Calculated properties

* Si–O bond cleavage in Si(OH)2F-OSi(OH)3 (a cluster model of SiO2) by H3PO4 in aqueous solution, 3 additional explicit water molecules, 1 M etchant, associative pathway, not the lowest path found: LC-ωPBE-D3(BJ)/SMD//B3LYP-D4 (remark: this method missed its lab check) Gibbs energy barrier at 25 °C (largest rise from the reactants or any minimum reached first) 59.8 kJ/mol
* aqueous cleavage of the Ge-O bond of GeH3-OH by H2O2 (keeping its O-O bond), associative attack at 1 molar etchant, with 3 more water molecules included explicitly: ωB97M-V/SMD//B3LYP-D4 (remark: this method missed its lab check) Gibbs energy barrier at 25 °C (largest rise from the reactants or any minimum reached first) 91.0 kJ/mol, log10 of the Eyring rate per bond in s⁻¹ (25 °C, 1 mol/L of etchant) -3.2, log10 of the second-order Eyring rate constant per bond in L mol⁻¹ s⁻¹ (25 °C, dilute limit) -3.2
* aqueous cleavage of the Si-C bond of Si(OH)3-CH2NH2 (a cluster model of a low-k film, as made or after a plasma) by acid hydrolysis with H3O⁺, 3 additional explicit water molecules, 1 M etchant, associative pathway, not the lowest path found: DLPNO-CCSD(T)/CBS//B3LYP-D4 plus ωB97M-V/SMD solvation (remark: this method missed its lab check) Gibbs energy barrier at 25 °C (largest rise from the reactants or any minimum reached first) 169.2 kJ/mol
* rupture of the Si–N linkage upon OH⁻ attack on Si(OH)3–NH2 (a molecular model of silicon nitride) in aqueous media, no further explicit waters, etchant at 1 mol/L, associative path: ωB97M-V/SMD//B3LYP-D4 (remark: this method missed its lab check; with so few waters the separated reactants lie too high, so the etchant seems too reactive; ωB97M-V's Si-N barriers are far below those from measured etch rates) Gibbs energy barrier at 25 °C (largest rise from the reactants or any minimum reached first) 85.1 kJ/mol, log10 of the Eyring rate per bond in s⁻¹ (25 °C, 1 mol/L of etchant) -2.1, log10 of the second-order Eyring rate constant per bond in L mol⁻¹ s⁻¹ (25 °C, dilute limit) 5.6
* Si(NH2)2(OH)-N(SiH3)2 + H2O reaction in aqueous solution (Si–N cleavage, silicon nitride cluster model), competing associative path, not the lowest found, 3 extra explicit waters, pure water: LC-ωPBE-D3(BJ)/SMD//B3LYP-D4 (remark: this method missed its lab check; ωB97M-V's Si-N barriers are far below those from measured etch rates) Gibbs energy barrier at 25 °C (largest rise from the reactants or any minimum reached first) 79.6 kJ/mol
* the aqueous cleavage of the Si-H bond of Si(OSiH3)3-H (a cluster model of silicon's native oxide) by H2F3⁻, 3 further explicit waters, etchant at 1 mol/L, an alternative to the lowest path found, associative path: ωB97M-V/SMD//B3LYP-D4 (remark: this method missed its lab check) Gibbs energy barrier at 25 °C (largest rise from the reactants or any minimum reached first) 77.2 kJ/mol
* aqueous cleavage of the Si-N bond of SiF3-NHSiH3 (a cluster model of silicon nitride) by water (helped by acetic acid), 3 additional explicit water molecules, 1 M etchant, associative pathway, not the lowest path found: ωB97M-V/C-PCM//B3LYP-D4 (remark: this method missed its lab check; rough, as a constrained structure stands in for a saddle; ωB97M-V's Si-N barriers are far below those from measured etch rates) Gibbs energy barrier at 25 °C (largest rise from the reactants or any minimum reached first) 39.5 kJ/mol
* wet-etch step in which aqueous H3PO4 cleaves the Si-H bond on silicon (modeled as the cluster SiH(SiH3)2-H), extra explicit H2O: 3, etchant: 1 mol/L, pathway: direct, no adduct: r2SCAN-D4/SMD//B3LYP-D4 (remark: this method missed its lab check) Gibbs energy barrier at 25 °C (largest rise from the reactants or any minimum reached first) 99.7 kJ/mol, log10 of the Eyring rate per bond in s⁻¹ (25 °C, 1 mol/L of etchant) -4.7